Simulation summary

an isolated pair of neutral Al and Co atoms, lowest electronic state found, the interaction energy over the bare nuclei's repulsion | scalar-relativistic r2SCAN (remark: not checked against measurements; r2SCAN's free Co atom has a configuration that isn't the lowest in CCSD(T)) | Coulomb screening factor for atoms 1.4 Å apart: 0.00203 | Coulomb screening factor for atoms 1.5 Å apart: 0.00116 | Coulomb screening factor for atoms 1.6 Å apart: 0.000526 | Coulomb screening factor for atoms 1.8 Å apart: -0.000263 | Coulomb screening factor for atoms 2 Å apart: -0.000646